Calculated properties

1. α-cristobalite SiO2(101) with 4.9 single silanols per nm², reaction O-H* + VOCl3 → O-VCl3(OH)* (addition across a double bond), 1.63 nm² cell: transition-state theory on ωB97M-V//r2SCAN+rVV10 (remark: not checked against measurements; a lower path may exist) log10 of the rate constant of crossing the barrier in s⁻¹ (from the adsorbed state, 300 °C) 1.9, log10 of the rate constant of crossing the barrier in s⁻¹ (from the adsorbed state, 400 °C) 3.4
2. a-Si3N4 surface model with 4.3 NH2 sites and 4.3 NH sites per nm², etch step (*N)SiF3 + HF(g) + H2O(g) → *NH + H2O(g) + SiF4(g) (HF breaking the last Si-N back bond, with H2O as the proton's relay; once the site has reacted with 2 HF), initial d(Si-F) = 1.58, 1.58, 1.58 Å and d(Si-N) = 1.67 Å at the reacting Si, 1.67 Å bond broken, cell area 1.16 nm²: transition-state theory on r2SCAN+rVV10 (remark: this method missed its lab check on barriers; a proton is already shared or passed in the adsorbed state; its edge-sharing tetrahedra may be unusually reactive; one patch of a glass that a learned potential made; one site of one small amorphous model; the surface is metastable, as it has a lower form) log10 of the rate constant of crossing the barrier in s⁻¹ (from the adsorbed state, 25 °C) -10.7, log10 of the rate constant of crossing the barrier in s⁻¹ (from the adsorbed state, 250 °C) -1.2, log10 of the rate constant of crossing the barrier in s⁻¹ (from the adsorbed state, 600 °C) 3.9
3. Si(100)-2×1 slab with the dangling bond of every dimer atom saturated by one H, reaction Si-H* + LaCp3 → Si-La(C5H5)2* + CpH (ligand exchange on a hydrogen-ended surface), A_cell = 1.18 nm²: transition-state theory on HSE06-D3(BJ)//r2SCAN+rVV10 (remark: not checked against measurements; the products lie above the transition state) log10 of the rate constant of crossing the barrier in s⁻¹ (from the adsorbed state, 100 °C) -4.1, log10 of the rate constant of crossing the barrier in s⁻¹ (from the adsorbed state, 200 °C) -1.0, log10 of the rate constant of crossing the barrier in s⁻¹ (from the adsorbed state, 300 °C) 1.1, log10 of the rate constant of crossing the barrier in s⁻¹ (from the adsorbed state, 400 °C) 2.6
4. Cl-terminated Ge(001)-(2×1) except at the reaction site, reaction C2H4(g) → C2H4* (addition to dangling bonds; one C atom bonds to each site) at the two atoms of one dimer (bare Ge and bare Ge), in-plane supercell area 2.56 nm²: transition-state theory on r2SCAN+rVV10 (remark: this method missed its lab check on barriers) log10 of the rate constant of crossing the barrier in s⁻¹ (from the adsorbed state, 300 °C) 9.8, log10 of the rate constant of crossing the barrier in s⁻¹ (from the adsorbed state, 400 °C) 10.2, log10 of the rate constant of crossing the barrier in s⁻¹ (from the adsorbed state, 500 °C) 10.5